Computed values

HISS gives a Si vacancy near the interface between SiO2 and relaxed Si0.5Ge0.5(001) (0.8 Å into the Si0.5Ge0.5 from interface 2, at a site bonded to 1 Ge + 2 O + 1 Si) (remark: one site in one model; includes a wider rearrangement of the stack; the same calculation in HSE06 missed its lab check) a defect effective U parameter centered on charge state +1 of 0.35 eV.

r2SCAN predicts that Si occupying one C site near the interface between (1-100)-oriented 4H-SiC and its SiO2 overlayer (4-fold Si-coordinated site in 4H-SiC, 0.7 Å away from interface 1) (remark: one site in one model; includes a wider rearrangement of the stack; a charge may be bound only by the small cell; the same calculation in HSE06 missed its lab check) has a defect effective U parameter centered on charge state +1 of 0.16 eV.

HSE06 gives an N vacancy near the interface of SiO2 on GaN(1-100) (4.4 Å into the GaN from interface 1, at a site bonded to 4 Ga) (remark: one site in one model; this method missed its lab check) a defect effective U parameter centered on charge state +2 of -0.05 eV, a defect effective U parameter centered on charge state +1 of 2.57 eV and a defect effective U parameter centered on charge state 0 of 0.14 eV.

HSE06 (relaxed in HSE06) predicts that interstitial O in amorphous In2O3 (at a site where it rests at charge 0 as a peroxide ion, with O bonded to In at 2.17 Å, In at 2.46 Å, In at 2.46 Å, and O bonded to In at 2.12 Å, In at 2.22 Å) (remark: a learned potential made the glass; not checked against measurements, and a related check on crystals missed; one site in one model; may include the glass's own relaxation; includes a lasting rearrangement of the glass) has an effective correlation energy U of -0.54 eV.

TASK gives the Ga_Si substitutional defect near the SiO2/Al0.25Ga0.75N interface, polar-face model (SiO2/Al0.25Ga0.75N interface #2 (N-polar, (000-1)), 5.8 Å on the amorphous SiO2 side, bonded to 4 O) (remark: one site in one model; includes a wider rearrangement of the stack; involves a charge at which the stack's own anions bond to each other; not converged with the cell's size; the same calculation in HSE06 missed its lab check) a defect effective U parameter centered on charge state +1 of 0.18 eV.

HSE06 predicts that a Ge vacancy near the interface of GeO2 on Ge(001) (2.1 Å into the Ge from interface 1, at a site bonded to 4 Ge) (remark: one site in one model; the defect moves or rebonds away from this site; includes a wider rearrangement of the stack; its rebonding leaves an atom further out short of a bond; not converged with the cell's size; this method missed its lab check) has a defect effective U parameter centered on charge state -3 of -0.95 eV.

r2SCAN predicts that a Ge vacancy near the interface of SiO2 on relaxed Si0.25Ge0.75(001) (9.0 Å into the Si0.25Ge0.75 from interface 2, at a site bonded to 3 Ge + 1 Si) (remark: one site in one model; a nearby site is lower; a lower state of another sort isn't counted; not converged with the cell's size; the same calculation in HSE06 missed its lab check) has a defect effective U parameter centered on charge state +1 of 0.34 eV, a defect effective U parameter centered on charge state 0 of 0.30 eV, a defect effective U parameter centered on charge state -1 of 0.18 eV and a defect effective U parameter centered on charge state -2 of 0.47 eV.

TASK predicts that the H interstitial near the interfaces of a Hf0.5Zr0.5O2/SiO2/Si(001) gate stack (3.1 Å into the amorphous Hf0.5Zr0.5O2 from interface 2, the first interface of SiO2 with Hf0.5Zr0.5O2, bonded to 1 O at charge +1, bonded to 2 Hf + 1 Zr at charge -1) (remark: one site in one model; the H stays a proton, with its electrons on the stack's own atoms; the same calculation in HSE06 missed its lab check) has a defect effective U parameter centered on charge state 0 of -2.02 eV.

r2SCAN predicts that Si on Hf's site near the interface of monoclinic HfO2(001) on amorphous SiO2 (3.9 Å into the monoclinic HfO2 from interface 1, at a site bonded to 7 O) (remark: one site in one model; includes a wider rearrangement of the stack; involves a charge at which the stack's own anions bond to each other; the same calculation in HSE06 missed its lab check) has a defect effective U parameter centered on charge state +1 of 0.00 eV.

HISS predicts that a vacant Si site near the interface between a pseudomorphic Si0.5Ge0.5 layer and its Si(001) substrate (d_int = 2.1 Å in Si0.5Ge0.5 (interface #1), 1NN shell: 1 Ge, 3 Si) (remark: one site in one model; the same calculation in HSE06 missed its lab check) has a defect effective U parameter centered on charge state -1 of 0.42 eV.

HSE06 predicts that Zn substituting for Hf near the a-HfO2/a-InGaZn4O7 interface (distance to interface 1 = 2.5 Å, in a-HfO2, O coordination number 7) (remark: one site in one model; involves a charge at which the stack's own anions bond to each other; not converged with the cell's size; this method missed its lab check) has a defect effective U parameter centered on charge state +1 of -1.05 eV.

HISS gives interstitial H near the SiO2/Si(001) interface (depth 0.5 Å in Si (interface 1), bonded to 2 Si in charge state +1 and to 1 Si in charge state -1) (remark: one site in one model; its depth differs with its charge; the same calculation in HSE06 missed its lab check) a defect effective U parameter centered on charge state 0 of 0.22 eV.

HSE06 predicts that near-interface Ga vacancy in a pseudomorphic Al0.25Ga0.75N/GaN(0001) heterostructure (1.0 Å into the Al0.25Ga0.75N from interface 2, the N-face (000-1) of GaN against Al0.25Ga0.75N, site bonded to 4 N) (remark: one site in one model; the defect moves or rebonds away from this site; not converged with the cell's size; this method missed its lab check) has a defect effective U parameter centered on charge state +3 of 0.98 eV.

r2SCAN predicts that interstitial O in loosely packed, low-density amorphous InGaZnO4 (4.75 g/cm³) (site hosting a peroxide anion at net defect charge 0, cation–O distances 1.92 Å (Zn) and 2.20 Å (In) for one atom, 2.14 and 2.31 Å (both In) for the other) (remark: a learned potential made the glass; not checked against measurements, and a related check on crystals missed; a single hole may be bound too weakly; one site in one model; includes a lasting rearrangement of the glass) has an effective correlation energy U of -0.93 eV.

r2SCAN predicts that near-interfacial V_O in an amorphous HfO2/Al2O3 bilayer, both layers amorphous (distance to interface 1 = 4.1 Å, in a-Al2O3, Al coordination number 3) (remark: one site in one model; a nearby site is lower; a lower state of another sort isn't counted; not converged with the cell's size; a lower structure may be missing; the same calculation in HSE06 missed its lab check) has a defect effective U parameter centered on charge state +1 of -0.38 eV.

HSE06 gives an N vacancy near the interface of Si2N2O on Si(001) (0.4 Å into the amorphous Si2N2O from interface 1, at a site bonded to 3 Si) (remark: one site in one model; this method missed its lab check) a defect effective U parameter centered on charge state 0 of -0.74 eV.